formula & theory & remark & transition-state electronic energy relative to the separated reactants (triplet path) [kJ/mol] & transition-state electronic energy relative to the separated reactants (quintet path) [kJ/mol] \\
\hline
the gas-phase oxidative addition NiCl2 + SiH2Cl2 → Ni(SiH2Cl)Cl3 & PW6B95-D3(BJ) on a saddle from the learned potential OrbMol-v2 & not checked against measurements; DFT didn't confirm this saddle & 183.9 & 406.6 \\